{"compound": "first TS of the aqueous SiF3-OSi(OH)3 + NH3 reaction (Si-O bond breaking, cluster model of SiO2)", "system": "3 further explicit waters, etchant at 1 mol/L, associative path; at this point: Si-N forms", "method": "B3LYP-D4/C-PCM", "r(Si–O_leaving) [Å]": 1.578, "imaginary frequency magnitude [1/cm]": 139, "bond-forming Si–N distance [Å]": 3.003, "∠(forming bond, bond to LG) [deg]": 81}
{"compound": "regular silicon–oxygen bond near the interface of amorphous SiO2 deposited on amorphous InGaZnO4 (model 2)", "system": "2.1 Å into the amorphous SiO2 from interface 1, total charge 0, reaction: Si-O + H2O → Si-OH + H-O", "method": "r²SCAN+rVV10", "remark": "one path at one site in one model; may include a change elsewhere in the stack; not checked against measurements", "EIS relative to neutral site + H2O(g) [eV]": -0.43, "ΔETS vs. neutral site + H2O(g) [eV]": 1.27, "formation energy of the final state from the neutral site and gas-phase H2O [eV]": 0.12}
{"compound": "HfAl2O5 with an amorphous structure", "system": "reaction Al-O + NH3 → Al-NH2 + H-O of one molecule with one Al-O bond, representative scissile bond of 1.85 Å, attacked Al center 5-fold coordinated by O, departing O 3-fold by Al, angled 100° and 131° from that bond", "method": "rev-vdW-DF2 on r²SCAN+rVV10 geometries", "remark": "barely checked against measurements; a learned potential made the glass; other bonds change too; probably about 0.2 eV too low, to judge by coupled cluster on molecules; the search is unsure in glasses with a metal", "energy of the transition state with respect to the separated reactants (free molecule and glass) [eV]": 2.81}
{"compound": "gas-phase reaction SnI → Sn + I", "method": "ωB97M(2)//PBE0-D3(BJ)", "remark": "spin-orbit coupling is treated only roughly", "bond dissociation energy at 298 K (as an enthalpy) [kJ/mol]": 251.2}
{"compound": "one calcium atom on an unsupported 1H-phase MoS2 monolayer with one sulfur vacancy on the upper side", "method": "r²SCAN+rVV10", "remark": "this method missed its lab check", "binding energy at the most stable site, relative to the free atom (positive = bound) [eV]": 4.25, "formation energy at the most stable site, referenced to bulk Ca [eV]": -2.01, "energy relative to an adatom on the pristine sheet at its deepest site [eV]": -2.49}
{"compound": "CH2NC(CH3)NC dissociation into CH3CNCH2 and CN on the Ni-terminated (100) surface of δ-Ni2Si (lattice axes b < a < c)", "method": "rev-vdW-DF2", "N-C bond length in the transition state (breaking bond) [Å]": 2.07, "transition-state imaginary-mode wavenumber with immobile slab atoms, sign dropped [1/cm]": 312, "q_Bader(ads) at the TS [e]": -0.63, "ΔZPE‡ (forward) [eV]": -0.07}
{"compound": "β-Si3N4(0001) (NH2: 6.0 nm⁻², NH: 6.0 nm⁻²)", "system": "etch step (*N)2(*NH)SnF + H2O(g) → (*N)2SnF(OH)···*NH2 (H2O adding across the Sn-N back bond (to *NH); Sn in place of the reacting Si atom), A_cell = 1.50 nm²", "method": "transition-state theory on r²SCAN+rVV10", "remark": "this method missed its lab check on barriers", "log₁₀ of the barrier-crossing rate (s⁻¹ per free site) from the gas phase at 25 °C and 1 Torr": 1.9, "log₁₀ of the barrier-crossing rate (s⁻¹ per free site) from the gas phase at 250 °C and 1 Torr": 1.7, "log₁₀ of the barrier-crossing rate (s⁻¹ per free site) from the gas phase at 600 °C and 1 Torr": 1.7, "log10 of the rate constant in s⁻¹ for passage from the adsorbed state through the TS at 25 °C": 5.0, "log10 of the rate constant in s⁻¹ for passage from the adsorbed state through the TS at 250 °C": 8.6, "log10 of the rate constant in s⁻¹ for passage from the adsorbed state through the TS at 600 °C": 10.5}
{"compound": "In-Ga-Zn oxide (amorphous, 4:1:1 metal atomic ratio)", "system": "Ga atom (with a share of the trapped electrons; neighbours O at 1.85, 1.87 and 1.90 Å; nearest metal In at 2.79 Å; 1.66 Å from the defect) at an O vacancy holding one H (charge -1; as H on metal; the missing O was bonded to 4 In; nearest metals Ga at 1.7 Å, In at 1.7 Å, In at 1.8 Å, In at 3.2 Å and Zn at 3.6 Å)", "method": "HSE06 ΔSCF on r²SCAN geometries", "remark": "not checked against measurements; a learned potential made the glass; it may ionize in a larger cell; metals trap two of the electrons, and in HSE06 such forms are almost never as stable as charge +1; without the cell's charged background, about 0.2 eV higher per unit of positive charge", "Ga 2p BE shift vs. mean Ga BE of the defect-free film [eV]": -0.68}
{"compound": "HfCp(NMe2)3 adsorbed on amorphous SiO2 with 4.1 OH per nm²", "system": "coverage 0.69 per nm², reacted: HfC11H24N3 (with H from the surface, on O)", "method": "HSE06-D3//r²SCAN+rVV10", "remark": "the same calculation in r2SCAN+rVV10 missed its lab check; one small patch, and a learned potential made the glass; the surface is metastable, as it has a lower form; other products may be lower", "adsorption energy of the reacted state relative to the gas-phase molecule (negative if exothermic) [eV]": -2.61}
{"compound": "4-layer stack of InSe in AbbA CaaC AbbA BaaB stacking", "system": "atomic planes listed from the bottom, A/B/C for anions and a/b/c for cations", "method": "r²SCAN+rVV10", "interlayer distance between the facing atomic planes of layers 1 and 2 from the bottom [Å]": 3.123, "interlayer distance between the facing atomic planes of layers 2 and 3 from the bottom [Å]": 3.115, "interlayer distance between the facing atomic planes of layers 3 and 4 from the bottom [Å]": 3.166}
{"compound": "bare iridium (111) facet", "system": "etch step O2(g) → O (on 1 Ir) + O (on 3 Ir) (O2 breaking its O-O bond), 1.02 nm² slab cell", "method": "r²SCAN+rVV10", "zero-point energy contribution to the activation energy from the adsorbed state [eV]": -0.04, "ZPE correction to ETS (referenced to separated reactants) [eV]": 0.01, "ZPE correction to the adsorption energy before reaction [eV]": 0.05, "ZPVE correction to ΔE_rxn (product relative to separated reactants) [eV]": 0.03}
{"compound": "a-InGaZnO4 at a low density of 5.53 g/cm³", "system": "Zn atom (neighbours O at 1.92, 2.03 and 2.06 Å; H at 1.66 Å; nearest metal Ga at 2.94 Å; 1.66 Å from the defect) at an O vacancy holding one H (charge +1; as H on metal; the missing O was bonded to 1 Ga and 2 Zn; nearest metals Ga at 1.7 Å, Zn at 2.0 Å, Ga at 3.0 Å, Zn at 3.1 Å and Ga at 3.7 Å)", "method": "DFT-r2SCAN", "remark": "not checked against measurements; a learned potential made the glass; without the cell's charged background, about 0.2 eV higher per unit of positive charge; with the core hole its sign may differ", "Zn 1s binding energy shift without final-state effects, relative to the Zn average in the defect-free film [eV]": 1.12, "ΔEB(Zn 1s, initial state) with respect to the same site in the defect-free cell [eV]": 0.85}
{"compound": "reaction CH3C(C)CH3* → CH3C(C)CH2* + H* on β-Mo2N(001)", "method": "non-spin-polarized r²SCAN+rVV10//rev-vdW-DF2", "remark": "the same calculation in rev-vdW-DF2 missed its lab check; these minima needn't be the lowest", "forward activation energy from the local minimum immediately preceding the transition state [eV]": 0.735, "reverse activation barrier from the local minimum immediately after the transition state [eV]": 0.787}
{"compound": "Ni5Al3", "space_group": "Cmmm", "system": "antisite disorder, long-range order parameter 0.00, where 1 is ordered and 0 random", "method": "LDA on PBEsol geometries", "remark": "a cell changed shape, which a film might not allow", "Fermi-level DOS per atom [states/(eV atom)]": 0.65, "per-atom energy increase over the pristine crystal [eV atom⁻¹]": 0.207}
{"compound": "5-layer stack of GaSe in AbbA BccB AbbA BccB AbbA stacking", "system": "atomic planes listed from the bottom, A/B/C for anions and a/b/c for cations", "method": "DFT (LDA)", "remark": "not checked against measurements", "electrostatic potential offset of layer 2 relative to layer 1 (averaged over each layer's atoms, layers labelled from the bottom) [mV]": -22.3, "electrostatic potential offset of layer 3 relative to layer 2 (averaged over each layer's atoms, layers labelled from the bottom) [mV]": 35.1, "electrostatic potential offset of layer 4 relative to layer 3 (averaged over each layer's atoms, layers labelled from the bottom) [mV]": -35.1, "electrostatic potential offset of layer 5 relative to layer 4 (averaged over each layer's atoms, layers labelled from the bottom) [mV]": 22.3}
{"compound": "an N vacancy near the interface of SiO2 on GaN(1-100)", "system": "3.4 Å into the GaN from interface 2, at a site bonded to 4 Ga", "method": "DFT-HSE06", "remark": "one site in one model; this method missed its lab check", "vertical trap level above EV of GaN, charge state 0 → -1 [eV]": 3.85, "relaxation energy after the vertical transition from charge 0 to -1 [eV]": 0.78, "vertical trap level above EV of GaN, charge state -1 → 0 [eV]": 2.26, "relaxation energy after the vertical transition from charge -1 to 0 [eV]": 0.81, "total mass-weighted displacement, 0/-1 [amu^½ Å]": 3.4}
{"compound": "O-vacancy defect near the interface of an amorphous HfO2 film on amorphous InGaZn4O7", "system": "2.0 Å into the amorphous InGaZn4O7 from interface 2, total charge +2, reaction: H in the O vacancy + H on a nearby anion → the vacancy + H2", "method": "r²SCAN + harmonic transition-state theory", "remark": "one path at one site in one model; the H2 is bound to the site; only H's modes are counted; no tunnelling; not checked against measurements", "forward kinetic isotope effect, kH/kD, at 125 °C": 3.0, "forward kinetic isotope effect, kH/kD, at 400 °C": 2.0, "KIE (kH/kD) of the reverse reaction at 125 °C": 1.9, "KIE (kH/kD) of the reverse reaction at 400 °C": 1.7}
{"compound": "wurtzite ZnO", "space_group": "P6_3mc", "system": "Rh incorporated on the Zn sublattice (Rh_Zn), spin magnetic moments of 1 and 2 μB in charge states +2 and +1, respectively", "method": "HISS", "remark": "such barriers missed their lab check, and real ones can be far lower", "electron capture barrier Eb (classical, CCD, initial charge state q = +2) [eV]": 0.36, "Marcus barrier for electron capture in charge state +2 [eV]": 0.43, "classical hole capture barrier at charge +1 from the configuration coordinate diagram [eV]": 0.01, "Marcus barrier for hole capture in charge state +1 [eV]": 0.01}
{"compound": "hydroxylated monoclinic HfO2(-111), with 2.3 terminal OH and 2.3 bridging OH per nm²", "system": "O atom (in C2H7HfO3; bonded to H and Hf) of the adsorbed product of the step O-Hf(OMe)3* + H2O → O-Hf(OH)(OMe)2* + MeOH (earlier: Hf(OMe)4 monomer binds at O-H and loses OMe as MeOH), coverage 0.76 per nm²", "method": "HSE06 ΔSCF on r²SCAN+rVV10 geometries", "remark": "not checked against measurements; the product may have lower forms", "O 1s core-level shift with respect to O bound to 2 H atoms in gaseous H2O [eV]": -2.90}
{"compound": "SiCl3F* → SiCl2F* + Cl* on the Si-terminated Mo5Si3(110) surface", "method": "harmonic transition-state theory on RPBE//rev-vdW-DF2", "remark": "the reactant is unbound in this method, so this means little", "log10(kf/s⁻¹) at 200 °C": 3.4, "log10(kf/s⁻¹) at 300 °C": 4.9, "log10(kf/s⁻¹) at 400 °C": 6.0}
{"compound": "splitting of surface-bound CCCC into 2 surface-bound C2 fragments on silicon-terminated NiSi2(111)", "method": "rev-vdW-DF2", "remark": "the surface itself rearranges", "breaking C–C bond length in the transition state [Å]": 2.20, "transition-state imaginary-mode wavenumber with immobile slab atoms, sign dropped [1/cm]": 327, "q_Bader(ads) at the TS [e]": -3.69, "ΔZPE‡ (forward) [eV]": -0.06}
{"compound": "c-[CCCHCHCCHCHCH]* → CCHCHCHCCHCHC* on Rh(111)", "method": "harmonic transition-state theory on RPBE//rev-vdW-DF2", "log10(kf/s⁻¹) at 200 °C": 2.7, "log10(kf/s⁻¹) at 300 °C": 4.6, "log10(kf/s⁻¹) at 400 °C": 5.9, "log10(k_rev/s⁻¹) at 300 °C": -0.1}
{"compound": "gas-phase reaction SnI4 + H2S → SnI3(SH) + HI", "method": "transition-state theory on ωB97M-V//PBE0-D3(BJ)", "remark": "not checked against measurements; the barrier from the reactants' complex may be much higher", "base-10 logarithm of the per-molecule reaction rate in s⁻¹ at 200 °C and p(co-reactant) = 100 Pa": -8.7, "base-10 logarithm of the per-molecule reaction rate in s⁻¹ at 300 °C and p(co-reactant) = 100 Pa": -6.6, "base-10 logarithm of the per-molecule reaction rate in s⁻¹ at 400 °C and p(co-reactant) = 100 Pa": -5.1}
{"compound": "wurtzite GaN", "space_group": "P6_3mc", "system": "Mo interstitial (Mo_i), spin magnetic moments of 2 and 1 μB in charge states +2 and +1, respectively", "method": "HSE06 + one-dimensional multiphonon theory", "remark": "the carrier changes its orbital on the way; from an extrapolated curve; near or past the s-wave limit, so it only shows fast capture; such values missed their lab check badly, and real capture can be far faster", "direct NMP electron capture cross section, 300 K, charge state +2 [cm²]": 3.1e-13, "direct NMP electron capture cross section, 150 K, charge state +2 [cm²]": 6.2e-13, "direct NMP electron capture cross section, 450 K, charge state +2 [cm²]": 2e-13, "electron trapping coefficient at 300 K via direct multiphonon emission, trap charge state +2 prior to capture [cm³/s]": 8.1e-06, "thermal activation energy of σn near 300 K, electron capture at q = +2 [eV]": -0.03}